DFT results

Crystal & System & Method & Result \\
\hline
[Ga(NH$_3$)$_3$(H$_2$O)$_3$]3+ cation in aqueous media & octahedral, spin multiplicity 1 & B3LYP-D4/C-PCM with 12 explicit outer waters & average Ga–N(NH₃) bond distance 2.055 Å; mean Ga–O(water) bond distance 2.051 Å; number of H-bonds donated by the solute to the outer waters 11; total number of HBs accepted from the outer solvating waters 1 \\
aqueous-phase [Ga(NH$_3$)$_3$(OH)(H$_2$O)$_2$]2+ & octahedral, spin multiplicity 1 & B3LYP-D4/C-PCM with 12 explicit outer waters & average Ga–N(NH₃) bond distance 2.065 Å; mean Ga–O(hydroxo) distance 1.949 Å; mean Ga–O(water) bond distance 2.106 Å; number of H-bonds donated by the solute to the outer waters 9; total number of HBs accepted from the outer solvating waters 3 \\